compound, symmetry, method, result
Y4NiIr2, R-3m, r2SCAN, average net Bader charge per Y atom 1.56 e; average net Bader charge per Ni atom -1.07 e; average net Bader charge per Ir atom -2.58 e
SrYCu10, Pmmm, r2SCAN, average net Bader charge per Sr atom 1.33 e; average net Bader charge per Y atom 1.75 e; average net Bader charge per Cu atom -0.31 e
BaMg4Si2, Cmmm, r2SCAN, average net Bader charge per Ba atom 1.17 e; average net Bader charge per Mg atom 0.84 e; average net Bader charge per Si atom -2.26 e
LaY2Cu2Ga2, R-3m, r2SCAN, average net Bader charge per La atom 1.50 e; average net Bader charge per Y atom 1.38 e; average net Bader charge per Cu atom -0.84 e; average net Bader charge per Ga atom -1.29 e
CaLaNi2P2, P-3m1, r2SCAN, average net Bader charge per Ca atom 1.42 e; average net Bader charge per La atom 1.56 e; average net Bader charge per Ni atom -0.29 e; average net Bader charge per P atom -1.20 e
Na2Nb4O11, R-3c, r2SCAN, average net Bader charge per Na atom 0.91 e; average net Bader charge per Nb atom 2.92 e; average net Bader charge per O atom -1.23 e
PdPt2Sn6, P-3m1, r2SCAN, average net Bader charge per Pd atom -0.82 e; average net Bader charge per Pt atom -1.28 e; average net Bader charge per Sn atom 0.56 e
Y5AgS8, I-4, r2SCAN, average net Bader charge per Ag atom 0.50 e; average net Bader charge per Y atom 2.02 e; average net Bader charge per S atom -1.33 e